First-principles data

At the transition-state theory on rev-vdW-DF2//r²SCAN+rVV10 level, the reaction O-[C3H9Si]* + MoOCl4 → O-MoOCl3* + [C3H9Si]Cl at a full inhibitor layer of (dimethylamino)trimethylsilane (bound by SiMe3(NMe2) + H* → SiC3H9* + C2H7N; 2.8 per nm²), less one molecule per cell, on amorphous SiO2 with 4.1 OH per nm² (1.45 nm² cell, gas at 10 Pa) (remark: not checked against measurements; from a constrained structure, not a true saddle; one patch of a glass that a learned potential made; the slab has a lower form; with estimated vibrations) shows a log10 of the net rate per site in s⁻¹ at 250 °C, for this reaction in the absence of competing ones of -15.0, a log10 of the net rate per site in s⁻¹ at 400 °C, for this reaction in the absence of competing ones of -11.8 and a log10 of the net rate per site in s⁻¹ at 550 °C, for this reaction in the absence of competing ones of -9.7.
According to transition-state theory on optB88-vdW//r²SCAN+rVV10, the reaction Mo(CO)6 → Mo(CO)5* + CO at a full inhibitor layer of benzotriazole (bound by benzotriazole + NH2* → C6H4N3* + NH3; 3.4 per nm²), less one molecule per cell, on amorphous Si3N4 surface with 4.3 NH2 nm⁻² and 4.3 NH nm⁻² (1.16 nm² cell, gas at 10 Pa) (remark: not checked against measurements; its edge-sharing tetrahedra may be unusually reactive; one patch of a glass that a learned potential made; the slab has a lower form; with estimated vibrations) has a log10 of the net rate per site in s⁻¹ at 150 °C, for this reaction in the absence of competing ones of -9.0, a log10 of the net rate per site in s⁻¹ at 250 °C, for this reaction in the absence of competing ones of -7.5 and a log10 of the net rate per site in s⁻¹ at 350 °C, for this reaction in the absence of competing ones of -6.4.
According to transition-state theory on optB88-vdW//r²SCAN+rVV10, the reaction Ta(NMe2)5 → C10H29N5Ta* + H* (by C-H scission; Ta(NMe2)5 = pentakis(dimethylamido)tantalum) at a full inhibitor layer of butanethiol (bound by BuSH → C4H9S* + ½ H2; 5.7 per nm²), less one molecule per cell, on clean Ru(0001) surface (1.57 nm² cell, gas at 10 Pa) (remark: not checked against measurements; from a constrained structure, not a true saddle; the final products' energy is unknown; with estimated vibrations) has a log10 of the net rate per site in s⁻¹ at 150 °C, for this reaction in the absence of competing ones of -49.0, a log10 of the net rate per site in s⁻¹ at 250 °C, for this reaction in the absence of competing ones of -40.9 and a log10 of the net rate per site in s⁻¹ at 350 °C, for this reaction in the absence of competing ones of -35.3.